First-principles data

HSE06 on r2SCAN geometries gives an O atom (bonded to 2 In and 2 Ga; 2.89 Å from the defect) at an O vacancy (charge +2; the missing O was bonded to 3 In and 1 Ga; nearest metals In at 1.7 Å, Ga at 2.5 Å, In at 2.5 Å, In at 2.6 Å and Zn at 3.0 Å) in amorphous InGaZnO4 of low density (5.53 g/cm³) (remark: such values missed their lab check; a learned potential made the glass; includes a lasting rearrangement of the glass) a C_Q (e²qQ/h) of ¹⁷O of 3.47 MHz.
r2SCAN predicts that an O atom (bonded to 1 In, 1 Ga and 1 Zn at 1.88 to 2.09 Å) in a-InGaZnO (In:Ga:Zn = 2:1:2) (melt-quench model no. 2, without defects) (remark: such values missed their lab check; a learned potential made the glass) has a C_Q (e²qQ/h) of ¹⁷O of 4.69 MHz and an EFG tensor asymmetry of 0.55.
HSE06 on r2SCAN geometries gives an O atom (bonded to 4 Zn; 3.08 Å from the defect) at an O vacancy holding two H (charge 0; as two H on metals; the missing O was bonded to 4 Zn; nearest metals Zn at 1.7 Å, Zn at 1.8 Å, Zn at 2.8 Å, Zn at 2.9 Å and Zn at 3.7 Å) in amorphous Ga-Zn-O with Ga:Zn = 1:5 (remark: such values missed their lab check; a learned potential made the glass) a C_Q (e²qQ/h) of ¹⁷O of -2.04 MHz.
r2SCAN predicts that an O atom (bonded to 2 In and 1 Ga; 3.90 Å from the defect) at interstitial H (charge -1; as a hydroxyl; nearest metals Ga at 2.5 Å, Ga at 2.6 Å, In at 2.8 Å, Ga at 3.1 Å and Ga at 3.1 Å) in a-InGaZnO (In:Ga:Zn = 2:1:1) (remark: such values missed their lab check; a learned potential made the glass; it may ionize in a larger cell; metals trap two of the electrons, and in HSE06 such forms are almost never as stable as charge +1; includes a lasting rearrangement of the glass) has a C_Q (e²qQ/h) of ¹⁷O of 5.19 MHz and an EFG tensor asymmetry of 0.82.
HSE06 on r2SCAN geometries predicts that an O atom (bonded to 2 In and 1 Ga; 3.54 Å from the defect) at interstitial H (charge -1; as a hydroxyl; nearest metals In at 2.5 Å, Zn at 2.5 Å, In at 2.9 Å, Zn at 3.0 Å and In at 3.2 Å) in amorphous In-Ga-Zn oxide (In:Ga:Zn = 2:2:1) (remark: such values missed their lab check; a learned potential made the glass; metals trap two of the electrons, and in HSE06 such forms are almost never as stable as charge +1; includes a lasting rearrangement of the glass) has a C_Q (e²qQ/h) of ¹⁷O of 5.67 MHz.
HSE06 on r2SCAN geometries gives an O atom (bonded to 4 Ga; to 3 Ga without the defect; 3.39 Å from the defect) at an O vacancy holding one H (charge +1; as H on metal; the missing O was bonded to 3 Ga; nearest metals Ga at 2.0 Å, Ga at 2.2 Å, Ga at 2.7 Å, Ga at 3.0 Å and Ga at 3.3 Å) in amorphous In-Ga-O with In:Ga = 1:5 (remark: such values missed their lab check; a learned potential made the glass; includes a lasting rearrangement of the glass; the sign means little, as η is near 1) a C_Q (e²qQ/h) of ¹⁷O of 3.03 MHz.
r2SCAN predicts that an O atom (bonded to 3 Ga; 3.78 Å from the defect) at interstitial H (charge -1; as a hydroxyl; nearest metals Zn at 2.5 Å, Zn at 2.5 Å, Zn at 2.6 Å, Zn at 2.8 Å and Zn at 3.0 Å) in a-InGaZnO (In:Ga:Zn = 1:3:6) (remark: such values missed their lab check; a learned potential made the glass; it may ionize in a larger cell; metals trap two of the electrons, and in HSE06 such forms are almost never as stable as charge +1) has a C_Q (e²qQ/h) of ¹⁷O of 5.75 MHz and an EFG tensor asymmetry of 0.35.
HSE06 on r2SCAN geometries predicts that an O atom (bonded to 1 In, 1 Ga and 1 Zn; 3.92 Å from the defect) at interstitial H (charge -1; as a hydroxyl; nearest metals In at 2.6 Å, In at 2.7 Å, In at 3.0 Å, In at 3.0 Å and In at 3.1 Å) in a-InGaZnO (In:Ga:Zn = 3:1:2) (remark: such values missed their lab check; a learned potential made the glass; the structure isn't a minimum in HSE06; it may ionize in a larger cell; metals trap two of the electrons, and in HSE06 such forms are almost never as stable as charge +1; includes a lasting rearrangement of the glass) has a C_Q (e²qQ/h) of ¹⁷O of 6.14 MHz.
HSE06 on r2SCAN geometries predicts that an O atom (bonded to 3 In and 1 Zn; 2.50 Å from the defect) at an O vacancy holding two H (charge 0; as two H on metals; the missing O was bonded to 3 In and 1 Ga; nearest metals Ga at 1.9 Å, In at 2.3 Å, In at 2.3 Å, In at 2.4 Å and In at 3.5 Å) in a-InGaZnO (In:Ga:Zn = 5:1:3) (remark: such values missed their lab check; a learned potential made the glass) has a C_Q (e²qQ/h) of ¹⁷O of 4.20 MHz.
r2SCAN predicts that an O atom (of a hydroxyl; neighbours Ga at 1.95 Å (which has 5 O), Ga at 1.96 Å (5 O); H at 0.975 Å; 0.98 Å from the defect) at interstitial H (charge +1; as a hydroxyl; nearest metals Ga at 2.3 Å, Ga at 2.4 Å, Ga at 2.5 Å, Ga at 2.7 Å and Ga at 3.1 Å) in amorphous Ga2O3 (remark: such values missed their lab check; a learned potential made the glass) has a C_Q (e²qQ/h) of ¹⁷O of -5.70 MHz and an EFG tensor asymmetry of 0.79.
LAK on r2SCAN geometries gives an O atom (bonded to 2 In and 2 Zn; to 2 In and 1 Zn without the defect; 2.73 Å from the defect) at interstitial H (charge -1; as H on metal; nearest metals Zn at 1.6 Å, In at 1.9 Å, In at 2.4 Å, In at 3.1 Å and In at 3.2 Å) in amorphous In-Ga-Zn oxide (In:Ga:Zn = 4:2:3) (remark: such values missed their lab check; a learned potential made the glass; usually not the lowest form at this charge; includes a lasting rearrangement of the glass) a C_Q (e²qQ/h) of ¹⁷O of 1.82 MHz.
r2SCAN gives an O atom (bonded to 3 In; 3.81 Å from the defect) at interstitial H (charge +1; as a hydroxyl; nearest metals In at 2.6 Å, In at 2.7 Å, In at 2.8 Å, Ga at 3.0 Å and In at 3.2 Å) in a-InGaZnO (In:Ga:Zn = 10:1:1) (remark: such values missed their lab check; a learned potential made the glass) a C_Q (e²qQ/h) of ¹⁷O of 5.08 MHz and an EFG tensor asymmetry of 0.41.
HSE06 on r2SCAN geometries gives an O atom (bonded to 4 Zn at 1.89 to 2.40 Å) in a-InGaZnO (In:Ga:Zn = 1:1:2) (melt-quench model no. 2, without defects) (remark: such values missed their lab check; a learned potential made the glass) a C_Q (e²qQ/h) of ¹⁷O of 1.07 MHz.